When monoclinic SnSH₂ (Cm) (constrained to the GeSH₂ lattice) is calculated with mTASK, the computed smallest direct gap is 3.333 eV. When Cu2ScAlSe4 (I-42m) is calculated with DFT-PBEsol, the computed smallest direct gap is 1.243 eV. When trigonal ordered Hf₀.₂₅Zr₀.₂₅Ti₀.₅S₂ (P3m1) is calculated with DFT-r2SCAN, the computed smallest direct gap is 0.644 eV. When tetragonal ordered GaP₀.₈Sb₀.₂ (I-4) (constrained to the In₅P₄Sb lattice) is calculated with PBEsol0, the computed smallest direct gap is 0.803 eV.